| Formula | Case | Theory | Remark | Gain ΔN_s in sphere-integrated s-state occupation, referenced to the same atom in the defect-free system |
|---|---|---|---|---|
| amorphous oxide of In and Zn in the atomic ratio 2:1 | Zn atom (with a share of the trapped electrons; neighbours O at 1.96, 1.99 and 2.08 Å; nearest metal In at 2.82 Å; 4.08 Å from the defect) at interstitial H (charge -1; as a hydroxyl; nearest metals Zn at 2.5 Å, In at 2.5 Å, Zn at 2.5 Å, In at 2.9 Å and Zn at 3.1 Å) | r2SCAN meta-GGA | a learned potential made the glass; it may ionize in a larger cell; metals trap two of the electrons, and in HSE06 such forms are almost never as stable as charge +1 | 0.05 |
| amorphous oxide of In and Ga in the atomic ratio 1:5 | Ga atom (with a share of the trapped electrons; neighbours O at 1.86, 1.91 and 1.96 Å; nearest metal Ga at 2.42 Å; 1.7 Å from the defect) at an O vacancy (charge 0; the missing O was bonded to 3 Ga; nearest metals Ga at 1.7 Å, Ga at 2.2 Å, Ga at 2.2 Å, Ga at 3.4 Å and Ga at 3.5 Å) | r2SCAN meta-GGA | a learned potential made the glass; includes a lasting rearrangement of the glass | 0.10 |
| amorphous In-Ga oxide (In:Ga = 1:1) | In atom (with a share of the trapped electrons; neighbours O at 2.11, 2.16, 2.19 and 2.44 Å; nearest metal Ga at 2.57 Å; 1.87 Å from the defect) at an O vacancy with one H 2.4 Å away (charge -1; as H on metal; the missing O was bonded to 1 In and 2 Ga; the metals nearest to the vacant site are Ga at 1.3 Å, In at 1.9 Å, Ga at 2.2 Å, Ga at 3.6 Å and In at 3.6 Å) | r2SCAN meta-GGA | a learned potential made the glass; metals trap two of the electrons, and in HSE06 such forms are almost never as stable as charge +1 | 0.14 |
| amorphous In-Ga oxide (In:Ga = 2:1) | Ga atom (with a share of the trapped electrons; neighbours O at 1.90, 1.97 and 2.02 Å; nearest metal In at 3.17 Å; 1.74 Å from the defect) at an O vacancy (charge 0; the missing O was bonded to 1 In and 2 Ga; nearest metals Ga at 1.7 Å, Ga at 2.0 Å, In at 2.4 Å, In at 2.9 Å and Ga at 3.7 Å) | r2SCAN meta-GGA | a learned potential made the glass; it may ionize in a larger cell | 0.14 |
| amorphous oxide of In and Zn in the atomic ratio 1:5 | In atom (with a share of the trapped electrons; neighbours O at 2.16, 2.17 and 2.21 Å; nearest metal Zn at 2.77 Å; 1.7 Å from the defect) at an O vacancy (charge 0; the missing O was bonded to 2 In and 2 Zn; nearest metals In at 1.7 Å, Zn at 1.9 Å, Zn at 2.1 Å, In at 2.9 Å and Zn at 3.2 Å) | r2SCAN meta-GGA | a learned potential made the glass; it may ionize in a larger cell | 0.17 |
| amorphous multicomponent oxide with In, Ga and Zn cations in a mole ratio of 5:1:6 | In atom (with a share of the trapped electrons; neighbours O at 2.10, 2.13, 2.22 and 2.27 Å; nearest metal Zn at 2.84 Å; 2.43 Å from the defect) at an O vacancy holding one H (charge -1; as H on metal; the missing O was bonded to 1 In and 2 Zn; nearest metals Zn at 1.9 Å, Zn at 2.0 Å, In at 2.4 Å, In at 2.7 Å and Zn at 2.8 Å) | r2SCAN meta-GGA | a learned potential made the glass; metals trap two of the electrons, and in HSE06 such forms are almost never as stable as charge +1 | 0.10 |
| amorphous multicomponent oxide with In, Ga and Zn cations in a mole ratio of 1:1:2 | In atom (with a share of the trapped electrons; neighbours O at 2.12, 2.16, 2.30 and 2.32 Å; nearest metal Ga at 2.66 Å; 1.63 Å from the defect) at an O vacancy holding one H (charge -1; as H on metal; the missing O was bonded to 1 In, 1 Ga and 2 Zn; nearest metals In at 1.6 Å, Ga at 1.6 Å, Zn at 2.5 Å, Ga at 2.9 Å and Zn at 2.9 Å) | r2SCAN meta-GGA | a learned potential made the glass; metals trap two of the electrons, and in HSE06 such forms are almost never as stable as charge +1 | 0.13 |
| amorphous multicomponent oxide with In, Ga and Zn cations in a mole ratio of 3:1:1 | In atom (with a share of the trapped electrons; neighbours O at 2.08, 2.14 and 2.17 Å; nearest metal In at 2.93 Å; 5.39 Å from the defect) at interstitial H (charge -1; as a hydroxyl; nearest metals Ga at 2.5 Å, In at 2.6 Å, In at 2.6 Å, Ga at 2.6 Å and In at 3.1 Å) | r2SCAN meta-GGA | a learned potential made the glass; metals trap two of the electrons, and in HSE06 such forms are almost never as stable as charge +1 | 0.21 |
| amorphous InGaZnO4 | Ga atom (with a share of the trapped electrons; neighbours O at 1.87, 1.89 and 1.90 Å; nearest metal Zn at 2.63 Å; 1.89 Å from the defect) at an O vacancy holding one H (charge -1; as H on metal; the missing O was bonded to 1 Ga and 3 Zn; nearest metals Zn at 1.6 Å, Zn at 1.8 Å, Ga at 1.9 Å, Zn at 2.0 Å and In at 3.4 Å) | r2SCAN meta-GGA | a learned potential made the glass; metals trap two of the electrons, and in HSE06 such forms are almost never as stable as charge +1 | 0.08 |
| amorphous In-Zn oxide (In:Zn = 5:1) | In atom (with a share of the trapped electrons; neighbours O at 2.17, 2.24, 2.25 and 2.26 Å; nearest metal In at 2.86 Å; 1.8 Å from the defect) at an O vacancy with one H 2.1 Å away (charge -1; as H on metal; the missing O was bonded to 3 In; the metals nearest to the vacant site are In at 1.7 Å, In at 1.8 Å, In at 2.2 Å, In at 3.6 Å and In at 3.9 Å) | r2SCAN meta-GGA | a learned potential made the glass; the structure isn't a minimum in HSE06; metals trap two of the electrons, and in HSE06 such forms are almost never as stable as charge +1 | 0.09 |
| amorphous oxide of In and Zn in the atomic ratio 1:1 | In atom (with a share of the trapped electrons; neighbours O at 2.09, 2.38, 2.38, 2.39 and 2.48 Å; nearest metal Zn at 2.75 Å; 2.98 Å from the defect) at interstitial H (charge -1; as a hydroxyl; nearest metals Zn at 2.4 Å, Zn at 2.5 Å, Zn at 2.8 Å, Zn at 2.8 Å and Zn at 2.8 Å) | r2SCAN meta-GGA | a learned potential made the glass; it may ionize in a larger cell; metals trap two of the electrons, and in HSE06 such forms are almost never as stable as charge +1 | 0.15 |
| amorphous oxide of Ga and Zn in the atomic ratio 1:5 | Ga atom (with a share of the trapped electrons; neighbours O at 1.86, 1.90 and 1.91 Å; nearest metal Zn at 2.40 Å; 1.45 Å from the defect) at an O vacancy (charge 0; the missing O was bonded to 1 Ga and 3 Zn; nearest metals Ga at 1.4 Å, Zn at 1.7 Å, Zn at 2.0 Å, Zn at 2.3 Å and Zn at 3.4 Å) | r2SCAN meta-GGA | a learned potential made the glass | 0.08 |